DFT results

We ran r2SCAN+U+rVV10 on Cl6 Fe2 H1 (space group P-1, triclinic) and found that its average partial charge on iron by Bader partitioning is 1.44 e, its average partial charge on hydrogen by Bader partitioning is 0.40 e and its average partial charge on chlorine by Bader partitioning is -0.55 e.

When Ca2 Cu7 Zn1 (space group P-4m2, tetragonal) is calculated with r2SCAN meta-GGA, the average partial charge on calcium by Bader partitioning is 1.42 e, the average partial charge on copper by Bader partitioning is -0.40 e and the average partial charge on zinc by Bader partitioning is -0.04 e.

We ran r2SCAN meta-GGA on Zr2N (space group P42/mnm) and found that its average partial charge on zirconium by Bader partitioning is 1.00 e and its average partial charge on nitrogen by Bader partitioning is -2.00 e.

We ran r2SCAN+rVV10 on Cl4 Cs1 Li1 Sn1 (space group P2_1/m, monoclinic) and found that its average partial charge on cesium by Bader partitioning is 0.88 e, its average partial charge on lithium by Bader partitioning is 0.89 e, its average partial charge on tin by Bader partitioning is 1.30 e and its average partial charge on chlorine by Bader partitioning is -0.77 e.